First-principles data

## TaCo6Ni [P4/mmm], (112) surface
r²SCAN results
work function: 4.92 eV

## Ta$_{2}$Fe$_{4}$AlSi [No. 123], (112) surface plane
r²SCAN results
work function: 4.56 eV

## B20 FeGe [No. 198], (210) surface plane
r²SCAN results
work function: 4.53 eV

## BaB3C2N [Pmma], (011) surface
r²SCAN results
work function: 2.38 eV

## Mn$_{2}$CoGe [No. 119], (112) surface plane
r²SCAN results
work function: 4.39 eV

## MoFe$_{3}$Al$_{6}$Si$_{2}$ [No. 129], (001) surface plane
r²SCAN results
work function: 3.45 eV

## VPd$_{6}$Ga [No. 123], (112) surface plane
r²SCAN results
work function: 4.73 eV

## Nb$_{6}$BiSb [No. 200], (210) surface plane
r²SCAN results
work function: 4.04 eV

## NbNiAs [Pnma], (112) surface, no spin
PBEsol results
work function: 4.54 eV

## Zr$_{4}$RuSi$_{4}$ [No. 12], (20-1) surface plane
r²SCAN results
work function: 4.08 eV

## Co$_{2}$HfAl [No. 225], (331) surface plane
r²SCAN results
work function: 3.86 eV

## Ti$_{4}$Mn$_{2}$InSn [No. 115], (113) surface plane
r²SCAN results
work function: 4.10 eV

## Mo$_{3}$Fe$_{2}$C [No. 213], (210) surface plane
r²SCAN results
work function: 4.13 eV

## La$_{2}$SbTe$_{2}$ [No. 72], (310) surface plane
r2SCAN+rVV10 results
work function: 3.88 eV

## Cr3GaC [Cmcm], (011) surface
r²SCAN results
work function: 4.36 eV

## L10 PtHg, (100) surface plane
r²SCAN results
work function: 4.40 eV

## Ca4IrAlSi2 [I4/mcm], (211) surface
r²SCAN results
work function: 2.51 eV

## V$_{2}$GeAs [No. 11], (011) surface plane
r²SCAN results
work function: 4.49 eV

## ThCo [I41/amd], (001) surface, no spin
r²SCAN results
work function: 2.66 eV

## Co2NbSn [I4/mmm], (213) surface
PBEsol results
work function: 4.54 eV

## Sc$_{6}$Ru$_{8}$Ir$_{8}$Si$_{7}$ [No. 225], (100) surface plane
r²SCAN results
work function: 4.48 eV

## Y$_{2}$Co$_{3}$Ru [No. 166], (01-15) surface plane
r²SCAN results
work function: 3.33 eV

## LuCr$_{2}$Ga$_{4}$ [No. 139], (301) surface plane
PBEsol results
work function: 4.08 eV

## Sc$_{4}$O$_{5}$ [No. 87], (101) surface plane
r²SCAN results
work function: 2.93 eV